Calculated properties

the monoclinic P21/c phase of Hf0.5Zr0.5O2 with 6.25 cat.% Sc, a compensating O-vacancy site fraction of 1.56% and an uncompensated one of 3.12% (fully relaxed Hf15Zr15Sc2O61 supercell, one special quasi-random structure) was studied in r2SCAN+rVV10 (remark: not checked against measurements), where its bulk modulus (Voigt–Reuss–Hill average) equals 169 GPa and its GH equals 91 GPa.

polar orthorhombic HfO2 whose cation sites are 12.5% Y and 6.25% Si, with 3.12% of the O sites vacant to compensate (fully relaxed Hf26Y4Si2O62 supercell, one special quasi-random structure) was studied in r²SCAN (remark: not checked against measurements; the polar phase is strongly distorted), where its bulk modulus (Voigt–Reuss–Hill average) equals 134 GPa and its GH equals 72 GPa.

polar orthorhombic (Pca21) Hf0.5Zr0.5O2 with Sc on 3.12% of the cation sites and P on 3.12% of the cation sites (stress-free, one quasi-random Hf15Zr15ScPO64 cell) was studied in HSE06 (remark: not checked against measurements), where its bulk modulus (Voigt–Reuss–Hill average) equals 195 GPa and its GH equals 99 GPa.

Within PBEsol, the polar Pca2₁ phase of Hf0.75Zr0.25O2 with 6.25 cat.% Sr and compensating vacancies on 3.12% of O sites (fully relaxed Hf23Zr7Sr2O62 supercell, one special quasi-random structure) (remark: not checked against measurements) is found to have a bulk modulus (Voigt–Reuss–Hill average) of 195 GPa and a GH of 95 GPa.